Computed values

orthorhombic Bi2Te3 [Fddd] / DFT-PBE / calculated density: 6.90 g/cm3 / energy of cohesion: 2.68 eV atom⁻¹ [experiment: Bi2Te3 (R-3m): cohesive energy 2.34 eV per atom (heats of formation); Bi2Te3 (tellurobismuthite, R-3m): density 7.857 g/cm³ (calculated from X-ray cell)]